First-principles data

Q: What does DFT-r2SCAN give for a neutral missing As atom (v_{As}) (site 2 of 2) in orthorhombic As3Ga4N (#38) (supercell of 32 atoms)?
A: The density of states within about 0.4 eV of the Fermi level is 0.092 states/eV per atom.

Task: estimate the DFT-HSE06 result for a Mn dopant on a Ta site (Mn_{Ta}) in D022 tantalum trialuminide (#139) (with 11.1% manganese).
Answer: density of states within about 0.4 eV of the Fermi level 0.146 states/eV per atom, spin polarisation near the Fermi level -6.57 %, net spin moment of the cell 2.693 μB and largest spin moment on one atom 3.658 μB

Task: estimate the DFT-PBEsol result for Sn5Ge8Si (Imm2).
Answer: density of states within about 0.4 eV of the Fermi level 0.103 states/eV per atom

Task: estimate the DFT-r2SCAN result for Co substituting for Rh (14-fold site) in Sc2FeRh5B2 (P4/mbm) (1 in 20).
Answer: density of states within about 0.4 eV of the Fermi level 0.331 states/eV per atom, spin polarisation near the Fermi level -11.02 %, net spin moment of the cell 18.67 μB and largest spin moment on one atom 3.388 μB

Task: estimate the DFT-HSE06 result for a Mn dopant on a Pt site (Mn_{Pt}) in trigonal In3Pt2 (#164) (1 out of 12).
Answer: density of states within about 0.4 eV of the Fermi level 0.223 states/eV per atom, spin polarisation near the Fermi level -3.21 %, net spin moment of the cell 4.08 μB and largest spin moment on one atom 4.324 μB

Q: What does SOGGA give for trigonal InMgY (#157)?
A: The density of states within about 0.4 eV of the Fermi level is 0.354 states/eV per atom.

Q: What does HSEsol+SOC give for Ir2Si (Pnma)?
A: The density of states within about 0.4 eV of the Fermi level is 0.351 states/eV per atom.

Task: estimate the DFT-HSE06 result for a Zn dopant on a Pd site (Zn_{Pd}) (4-fold site) in orthorhombic As4La2MgPd3 (#21) (1 out of 9).
Answer: density of states within about 0.4 eV of the Fermi level 0.189 states/eV per atom

Q: What does DFT-HSE06 give for Pt substituting for Pd in delafossite PdCoO2 (R-3m) (14.3% Pt)?
A: The density of states within about 0.4 eV of the Fermi level is 0.082 states/eV per atom.

Q: What does MS-B86bl give for tetragonal CaNiSi3 (#107)?
A: The density of states within about 0.4 eV of the Fermi level is 0.276 states/eV per atom.

Q: What does DFT (LDA) give for a S dopant on an O site (S_{O}) in cubic Ba3O12Ta4 (#229) (with 8.33% sulfur)?
A: The density of states within about 0.4 eV of the Fermi level is 0.202 states/eV per atom.

Task: estimate the DFT-PBEsol result for a Tl dopant on an Al site (Tl_{Al}) in rhombohedral AlCTi3 (#166) (1 out of 7).
Answer: density of states within about 0.4 eV of the Fermi level 0.675 states/eV per atom

Q: What does DFT-r2SCAN give for Li substituting for In (6-fold site) in Pd2In3 (P-3m1) (1 in 18) (remark: doubtful)?
A: The density of states within about 0.4 eV of the Fermi level is 0.269 states/eV per atom.

Q: What does DFT-PBEsol give for V2MoIr (Fm-3m)?
A: The density of states within about 0.4 eV of the Fermi level is 1.134 states/eV per atom.

Q: What does DFT-PBEsol give for neutral Ta on the Ru site (Ta_{Ru}) in tetragonal PtRu2Ta (#123) (supercell of 32 atoms)?
A: The density of states within about 0.4 eV of the Fermi level is 0.739 states/eV per atom.

Task: estimate the HISS result for a neutral C interstitial in HfZr3NbN5 (I4mm) (50-atom cell) (remark: doubtful: the cells may differ in a second way, such as a distortion that only some of them made, so their differences needn't come from the stated change).
Answer: density of states within about 0.4 eV of the Fermi level 0.214 states/eV per atom

Q: What does DFT-PBEsol give for F substituting for O (5-fold site) in orthorhombic LaTiO3 (Pnma) (4.17% F)?
A: The density of states within about 0.4 eV of the Fermi level is 0.486 states/eV per atom.

Task: estimate the LAK result for a Nb dopant on a Hf site (Nb_{Hf}) in cubic Ge6Hf4Ru7 (#229) (1 out of 8).
Answer: density of states within about 0.4 eV of the Fermi level 0.454 states/eV per atom

Task: estimate the DFT-PBEsol result for a neutral Rh vacancy in Sr2Rh3Pt (R-3m) (24-atom cell).
Answer: density of states within about 0.4 eV of the Fermi level 0.823 states/eV per atom

Q: What does r²SCAN+rVV10 give for neutral Ni on the Ir site (Ni_{Ir}) in orthorhombic Al2InIr2NiTi3 (#38) (supercell of 27 atoms)?
A: The density of states within about 0.4 eV of the Fermi level is 0.435 states/eV per atom.

Task: estimate the vdW-DF-cx result for a neutral missing Cu atom (v_{Cu}) in rhombohedral CuRh2Sr3 (#167) (supercell of 24 atoms).
Answer: density of states within about 0.4 eV of the Fermi level 0.690 states/eV per atom

Task: estimate the r²SCAN-L result for monoclinic AuCaO6Pt2 (#12).
Answer: density of states within about 0.4 eV of the Fermi level 0.272 states/eV per atom

Q: What does DFT-r2SCAN give for Ti2FeIr (P4/mmm)?
A: The density of states within about 0.4 eV of the Fermi level is 0.574 states/eV per atom, the spin polarisation near the Fermi level is 28.89 % and the largest spin moment on one atom is 1.762 μB.

Task: estimate the SCAN+rVV10 result for an Ag dopant on a Ti site (Ag_{Ti}) in InNTi2 MAX phase (1 out of 16).
Answer: density of states within about 0.4 eV of the Fermi level 0.478 states/eV per atom

Q: What does DFT (LDA) give for Ga substituting for Sn (next to 6 S) in WSnS3Se (Pmm2) (12.5% Ga)?
A: The density of states within about 0.4 eV of the Fermi level is 0.379 states/eV per atom.

Q: What does MS-PBEl give for a neutral Cu interstitial (Cu_{i}) in trigonal SSe3TaW (#164) (supercell of 36 atoms)?
A: The density of states within about 0.4 eV of the Fermi level is 0.369 states/eV per atom.

Task: estimate the OFR2 result for neutral Ga on the Ru site (Ga_{Ru}) in rhombohedral GaRuSr2 (#160) (supercell of 28 atoms).
Answer: density of states within about 0.4 eV of the Fermi level 0.718 states/eV per atom

Task: estimate the DFT-r2SCAN result for a Cd dopant on a Sn site (Cd_{Sn}) (next to 3 Cu and 3 Ni) in trigonal AuCuNi2Sn4 (#164) (1 out of 16).
Answer: density of states within about 0.4 eV of the Fermi level 0.438 states/eV per atom

Task: estimate the WC result for a Lu dopant on a Ce site (Lu_{Ce}) in hexagonal Al3CeNi2 (#191) (1 out of 6).
Answer: density of states within about 0.4 eV of the Fermi level 1.300 states/eV per atom

Q: What does HSE03 give for Pd at a substitutional site (Pd_{Au}) (site 2 of 2) in monoclinic gold (#12) (1 out of 27) (remark: doubtful)?
A: The density of states within about 0.4 eV of the Fermi level is 0.205 states/eV per atom.

Task: estimate the DFT-PBEsol result for Ga substituting for Ge (next to 2 Ni and 1 Pt) in Zr2PtNiGe4 (Pm) (1 in 16).
Answer: density of states within about 0.4 eV of the Fermi level 0.433 states/eV per atom

Q: What does DFT-PBEsol give for tetragonal InMg9Sn2 (#123) (remark: doubtful)?
A: The density of states within about 0.4 eV of the Fermi level is 0.362 states/eV per atom.